{"compound": "WSeTe", "space_group": "No. 12", "system": "nanosheet, 1 layer", "method": "vdW-DF", "electron work function [eV]": 4.77}
{"compound": "CrS2", "space_group": "No. 160", "method": "LDA", "average volume per atom [Å³ per atom]": 15.0}
{"compound": "VSn2Se6", "space_group": "No. 148", "method": "rVV10", "remark": "not the ground state; doubtful", "enthalpy of formation [eV per atom]": -0.38}
{"compound": "SeS", "space_group": "P212121", "system": "Sb substituting for Se (site 2 of 2), 1 in 16", "method": "HSE06+D3(BJ)", "calculated maximum gap around the Fermi energy [eV]": 1.267, "calculated E_gap (HOMO-LUMO) [eV]": 1.267, "total magnetization of the cell [Bohr magnetons]": 1, "maximum site-projected spin moment [Bohr magnetons]": 0.513}
{"compound": "La3Zn2Al", "system": "film, in (110) orientation,, about 13 Å thick", "method": "PBEsol", "electron work function [eV]": 3.10}
{"compound": "LaZn2In", "system": "(001) film, about 8 Å thick (on the ordered crystal's own axes)", "method": "HSE06", "electron work function [eV]": 3.65}
{"compound": "Y8BTe4Se3", "space_group": "No. 166", "system": "P substitutional on Te (site 1 of 2), 1 in 8", "method": "r2SCAN", "energy of substitution [eV]": 0.92}
{"compound": "(110)-oriented HfTiMoPd surface", "space_group": "No. 99", "system": "4.6 Å film", "method": "HSE06", "calculated electronic band gap [eV]": 0.00}